Calculated properties

When Ta₃SnS₆ [P6₃/mcm, hexagonal] (biaxially strained by -3% in the (0001) plane) is calculated with PW91, the density of states within about 0.4 eV of the Fermi level is 0.283 states/eV per atom.
When AlBAs₂ [Cm, monoclinic] (biaxially strained by +1.5% in the (001) plane) is calculated with PBE, the density of states within about 0.4 eV of the Fermi level is 0.163 states/eV per atom.
We ran PW91 on Li₂Pd₂PtSN₈ [C2/m, monoclinic] and found that its density of states within about 0.4 eV of the Fermi level is 0.571 states/eV per atom.
We ran r²SCAN+SOC on Zr3Si [P42/n] and found that its density of states within about 0.4 eV of the Fermi level is 0.919 states/eV per atom.
When CrMnPGe [Cm, monoclinic] (-2% uniaxial deformation along [100]) is calculated with PBEsol (remark: doubtful), the density of states within about 0.4 eV of the Fermi level is 0.741 states/eV per atom, the largest spin moment on one atom is 1.478 μB, the energy relative to the unstrained cell is 3.013 meV/atom and the uniaxial stress, positive in tension is -3.908 GPa.
We ran r2SCAN on HfNb2Mo3N6 [P3m1] (+1.5% uniaxial strain along [1-100]) and found that its density of states within about 0.4 eV of the Fermi level is 0.389 states/eV per atom, its energy relative to the unstrained cell is 2.583 meV/atom and its uniaxial stress, positive in tension is 5.547 GPa.
When TaNbN₂ [Amm2, orthorhombic] (-1% uniaxial deformation along [100]) is calculated with PBE, the density of states within about 0.4 eV of the Fermi level is 0.191 states/eV per atom, the energy relative to the unstrained cell is 2.043 meV/atom and the uniaxial stress, positive in tension is -5.635 GPa.
We ran PBEsol on V₆PN₂ [P3̄1m, trigonal] (P3̄1m ordered phase, 33% dissimilar pairs) and found that its density of states within about 0.4 eV of the Fermi level is 0.775 states/eV per atom.
We ran LDA (VWN) on Hf₂Ti₂AlN₃ [P3̄m1, trigonal] (at p = 16 GPa) and found that its density of states within about 0.4 eV of the Fermi level is 0.263 states/eV per atom.
When IrPt [R3̄m, rhombohedral] (lattice fixed to that of IrCo) is calculated with PBE, the density of states within about 0.4 eV of the Fermi level is 0.924 states/eV per atom.
When NaY₂Zn₈In [Pmm2, orthorhombic] is calculated with PBE, the density of states within about 0.4 eV of the Fermi level is 0.486 states/eV per atom.
We ran r²SCAN+D3(BJ) on Nb₂WMoS₈ [Pmm2, orthorhombic] and found that its density of states within about 0.4 eV of the Fermi level is 0.398 states/eV per atom.
When NbW₂CN₂ [P3m1, trigonal] (at p = 8 GPa) is calculated with PBEsol, the density of states within about 0.4 eV of the Fermi level is 0.512 states/eV per atom.
We ran PBEsol on HfZrMo₂O₈ [C222, orthorhombic] and found that its density of states within about 0.4 eV of the Fermi level is 0.352 states/eV per atom, its spin polarisation near the Fermi level is 72.51 % and its largest spin moment on one atom is 0.992 μB.
We ran PBEsol on W3Mo5N8 [C2/m] (-2% uniaxial strain along [001]) and found that its density of states within about 0.4 eV of the Fermi level is 0.450 states/eV per atom, its energy relative to the unstrained cell is 6.403 meV/atom and its uniaxial stress, positive in tension is -10.89 GPa.
We ran r2SCAN on Nb3MoO8 [Cmmm] (remark: doubtful: the cells may be in different spin or electronic states, so their differences needn't come from the stated change) and found that its density of states within about 0.4 eV of the Fermi level is 0.263 states/eV per atom, its spin polarisation near the Fermi level is -42.11 % and its largest spin moment on one atom is 1.993 μB.
When TaNbCo₄ [P3̄m1, trigonal] (biaxially strained by +2% in the (0001) plane) is calculated with PBE, the density of states within about 0.4 eV of the Fermi level is 1.478 states/eV per atom, the spin polarisation near the Fermi level is -11.35 %, the largest spin moment on one atom is 1.124 μB, the energy relative to the unstrained cell is 10.83 meV/atom and the mean in-plane stress, positive in tension is 7.343 GPa.
When Si₃C₂Ge [P3m1, trigonal] (at p = 2 GPa) is calculated with rev-vdW-DF2 (remark: doubtful: the average over energy may be far from the value at the Fermi level itself, and can even change the other way), the density of states within about 0.4 eV of the Fermi level is 0.217 states/eV per atom.
We ran LDA on chromium disulfide [Fd3̄m, cubic] (nonmagnetic calculation) and found that its density of states within about 0.4 eV of the Fermi level is 0.942 states/eV per atom.
When MnFe₂Pt₄Ni₅ [Pmmm, orthorhombic] (+2% uniaxial deformation along [100]) is calculated with PBEsol, the density of states within about 0.4 eV of the Fermi level is 0.882 states/eV per atom, the spin polarisation near the Fermi level is -32.27 %, the largest spin moment on one atom is 3.417 μB, the energy relative to the unstrained cell is 2.928 meV/atom and the uniaxial stress, positive in tension is 3.779 GPa.
We ran PBEsol on WIr3O8 [R-3] (-1.2% biaxial strain in the (0001) plane) and found that its density of states within about 0.4 eV of the Fermi level is 0.328 states/eV per atom, its energy relative to the unstrained cell is 4.658 meV/atom and its mean in-plane stress, positive in tension is -6.399 GPa.
We ran PBE on NbSiC2 [Ima2] and found that its density of states within about 0.4 eV of the Fermi level is 0.429 states/eV per atom and its energy relative to the R3m order is 47.87 meV/atom.
We ran PBEsol on IrMn [C2/m] (+1.5% biaxial strain in the (001) plane) and found that its density of states within about 0.4 eV of the Fermi level is 0.888 states/eV per atom, its largest spin moment on one atom is 2.782 μB, its energy relative to the unstrained cell is 7.413 meV/atom and its mean in-plane stress, positive in tension is 6.430 GPa.
We ran rev-vdW-DF2 on Ta₂W₂Se₇Te [P1, triclinic] (+1.6% uniaxial deformation along [001]) (remark: doubtful) and found that its density of states within about 0.4 eV of the Fermi level is 0.478 states/eV per atom.
When rubidium-intercalated graphite (RbC₈) (-2.25% uniaxial deformation along [010]) is calculated with PBE+D3 (remark: doubtful), the density of states within about 0.4 eV of the Fermi level is 0.182 states/eV per atom.
We ran PBE on Ru₃AgS₃ [P6₃/m, hexagonal] and found that its density of states within about 0.4 eV of the Fermi level is 0.774 states/eV per atom.
When VNb₂TaO₈ [P2/m, monoclinic] (+2% uniaxial deformation along [100]) is calculated with BLYP (remark: doubtful), the density of states within about 0.4 eV of the Fermi level is 0.439 states/eV per atom, the spin polarisation near the Fermi level is 34.46 % and the largest spin moment on one atom is 1.738 μB.
When Mo₄Cr₄CN₇ [P3m1, trigonal] (biaxially strained by +2% in the (0001) plane) is calculated with r2SCAN (remark: doubtful), the density of states within about 0.4 eV of the Fermi level is 0.599 states/eV per atom.
When Co₂NiRuSi₈ [Pmm2, orthorhombic] is calculated with r2SCAN, the density of states within about 0.4 eV of the Fermi level is 0.319 states/eV per atom.
When cupric selenide [Cmcm, orthorhombic] (biaxially strained by -1.6% in the (001) plane) is calculated with PBEsol, the density of states within about 0.4 eV of the Fermi level is 0.322 states/eV per atom and the energy relative to the unstrained cell is 7.483 meV/atom.
When Cu2PBr [P3m1] is calculated with PBEsol+D3 (remark: doubtful: the k-mesh, or the interpolation on it, may be too coarse), the density of states within about 0.4 eV of the Fermi level is 0.420 states/eV per atom.
When W₂MoNbS₈ [P6̄m2, hexagonal] is calculated with LDA (remark: doubtful), the density of states within about 0.4 eV of the Fermi level is 0.186 states/eV per atom.